Crystal  Space group  Functional  Remark  net magnetization [μB/atom]
Mn$_{2}$CoSi$_{3}$  P3  r2SCAN meta-GGA  the magnetic order is undecided  0.7
Ru$_{3}$B$_{4}$  P6$_{3}$/mmc  r2SCAN meta-GGA  -  0.0
CsSc(AsO$_{4}$)F  Pna2$_{1}$  HSEsol  -  0.0
Fe$_{2}$CuGe  P6$_{3}$/mmc  r2SCAN meta-GGA  -  1.4